Crystal & Symmetry & System & Functional & Remark & Result & observed \\
\hline
francium potassium indium chloride (Fr$_2$KInCl$_6$) & #225 & - & GGA-PBEsol & - & median energy of the optical transitions 9.325 eV; Poisson's ratio (Hill average) 0.314; longitudinal speed of sound in a polycrystal 2.682 km/s; transverse speed of sound in a polycrystal 1.398 km/s; elastic Debye temperature 145.7 K & - \\
Li$_3$CrO$_3$H$_3$ & #146 & keeping the Li$_3$MoO$_3$H$_3$ lattice & GGA-PBEsol & doubtful & hole mass (harmonic mean over directions) 3.616 m_e & - \\
ZnAsP & #24 & - & PBEsol+D3 & doubtful: it includes the strain energy of another functional's geometry & formation energy -0.1 eV per atom & - \\
beta-krypton difluoride & - & 2 GPa & GLLB-SC & - & calculated band gap 5.2 eV & - \\
1T-tin(IV) selenide & - & (10$\bar{1}$0) plane strained biaxially by +1.5%, remaining dimensions unchanged & N12-SX & - & mean electron effective mass 0.39 electron masses & unstrained SnSe2 (trigonal, P-3m1): electron mass 2.9 m_e (density-of-states) \\
Mg$_2$Cd$_2$Se$_3$Te & #5 & - & GLLB-SC & - & hole mass (harmonic mean over directions) 0.449 m_e & - \\
potassium lutetium telluride (KLuTe$_2$) & #166 & - & r²SCAN & - & elastic constant C13 18.12 GPa; elastic constant C33 50.89 GPa; elastic constant C44 21.17 GPa; Poisson's ratio (Hill average) 0.233; longitudinal speed of sound in a polycrystal 3.231 km/s; transverse speed of sound in a polycrystal 1.907 km/s & - \\
Cu2GaAsSe4 & I-4 & - & PBE0-1/3 & - & calculated band gap 2.3 eV & - \\
strontium palladium germanide (SrPdGe$_3$) & #107 & - & BEEF-vdW & - & density of states within about 0.2 eV of the Fermi level 0.399 states/eV per atom & - \\
Pd2AgCu3 & I4/mmm & I4/mmm order with 67% unlike pairs & GGA-PBEsol & - & bulk modulus 169 GPa & - \\
intermetallic CrNi$_2$Al & #131 & - & GGA-PBEsol & - & net magnetic moment 0.7 μB per atom & - \\
Hf$_2$NbS$_3$Te$_3$ & #156 & - & DFT-LDA & - & density of states within about 0.2 eV of the Fermi level 0.501 states/eV per atom & - \\
HfSi$_2$C$_3$ & #156 & 6 GPa & MACE-MPA-0 (machine-learned potential) & - & volume 12 Å³ per atom & - \\
Sr$_3$WO$_6$ (tristrontium tungstate) & #12 & biaxially strained by +1% in the (010) plane & r²SCAN & - & hole mass (harmonic mean over directions) 2.438 m_e; energy relative to the unstrained cell 1.831 meV/atom; mean in-plane stress, positive in tension 2.127 GPa & - \\
ScNbO$_4$ (scandium niobate) & #115 & keeping the YNbO$_4$ lattice & WC & doubtful & mean electron effective mass 0.59 electron masses & - \\
B2 TiCo & #221 & - & MGGAC & - & calculated band gap 0.0 eV & band gap 0 eV (a metal, no gap) \\
CdSbAs & #156 & - & r²SCAN & without LO-TO splitting & highest zone-center phonon frequency 167 cm⁻¹ & - \\
NbPdSi & Pnma & +2.4% biaxial strain in the (010) plane, other dimensions held & PET-OMAD-S (machine-learned potential) & - & energy relative to the unstrained cell 20.18 meV/atom; mean in-plane stress, positive in tension 8.639 GPa & - \\
aluminum silicide (Al$_6$Si$_5$) & #167 & - & MACE-MPA-0 (machine-learned potential) & - & volume 19 Å³ per atom & - \\
intermetallic Nb$_2$V$_3$Fe & #166 & biaxially strained by +1.6% in the (0001) plane & SevenNet-0 (machine-learned potential) & - & volume 15 Å³ per atom & - \\
intermetallic Ni$_3$Au$_2$Zn$_3$ & #115 & uniaxial [001] strain of +0.75% & LDA+SOC & - & density of states within about 0.2 eV of the Fermi level 0.430 states/eV per atom & - \\
strontium calcium zirconium oxide (SrCaZr$_3$O$_8$) & #8 & - & HSE & - & density 4.571 g/cm³; mean distance to the nearest neighbour 2.120 Å; lattice constant a 11.55 Å; lattice constant b 6.535 Å; lattice constant c 5.451 Å; β of the conventional cell 110.8 ° & - \\
intermetallic Nb$_7$Ni & #166 & keeping the Nb$_7$Pt lattice & optPBE-vdW & - & calculated band gap 0.0 eV & - \\
AlIn$_3$Ga$_4$P$_6$Sb$_2$ & #6 & - & M08-HX & - & calculated smallest direct gap 2.692 eV & - \\